Calculations on a (010)-oriented PdZn5 surface in Cmmm (17.3 Å film) with AM05 (remark: doubtful: it includes the strain energy of another functional's geometry) yield an E_surf of 1.87 J m⁻². Calculations on a (10-10)-oriented CaPtSn surface in P-62m (19.1 Å film) with HSE12s (remark: doubtful: it includes the strain energy of another functional's geometry) yield an E_surf of 0.95 J m⁻². With HSE06, we obtain for a (100)-oriented Co2NiAg surface in I4/mmm (3.6 Å film) (remark: doubtful: it includes the strain energy of another functional's geometry) an E_surf of 1.21 J m⁻². Calculations on a (100)-oriented RhCo2Pt surface in I-4m2 (3.7 Å film) with optB88-vdW (remark: doubtful: it includes the strain energy of another functional's geometry) yield an E_surf of 2.46 J m⁻². With r²SCAN+D3(BJ)-ATM, we obtain for a (001)-oriented ScPdIn2 surface in Cmcm (14.5 Å film) (remark: doubtful: it includes the strain energy of another functional's geometry) an E_surf of 1.50 J m⁻². Calculations on a (11-20)-oriented MgCd3S3Se surface in P3m1 (10.4 Å film) with LDA (remark: doubtful: it includes the strain energy of another functional's geometry) yield an E_surf of 0.49 J m⁻². Calculations on a (11-20)-oriented Rb4SeTe surface in R-3m (8.7 Å film) with PET-MAD-S 1.6 (machine-learned potential) yield an E_surf of 0.24 J m⁻². With LDA, we obtain for the (10-10) surface of Fe7Co2 in P-3m1 (6.9 Å film) (remark: doubtful: it includes the strain energy of another functional's geometry) an E_surf of 3.79 J m⁻². With r²SCAN+SOC, we obtain for a (11-20)-oriented BaSrIrGa surface in R3m (4.3 Å film) (remark: doubtful: it includes the strain energy of another functional's geometry) an E_surf of 0.54 J m⁻². Calculations on a (100)-oriented Ir3Rh surface in I4/mmm (7.6 Å film) with HSE06 (remark: doubtful: it includes the strain energy of another functional's geometry) yield an E_surf of 3.33 J m⁻². With TM, we obtain for the (101) surface of YPdAs2 in P4/nmm (11.1 Å film) (remark: doubtful: it includes the strain energy of another functional's geometry) an E_surf of 1.12 J m⁻². Calculations on a (11-20)-oriented MgPbSe2 surface in R3m (10.0 Å film) with HSE06 yield an E_surf of 0.31 J m⁻². Calculations on a (001)-oriented trirutile nickel tantalate surface (13.5 Å film) with HSEsol (remark: doubtful: it includes the strain energy of another functional's geometry) yield an E_surf of 2.65 J m⁻². Calculations on a (10-10)-oriented ZrPdSi surface in P-62m (17.1 Å film) with PBEsol yield an E_surf of 2.50 J m⁻². Calculations on a (010)-oriented ScIn2GaN4 surface in Cm (8.0 Å film) with PBEsol yield an E_surf of 1.94 J m⁻². Calculations on a (100)-oriented CdC4N2H4Cl2 surface in C2/m (11.5 Å film) with HSE06 yield an E_surf of 0.05 J m⁻².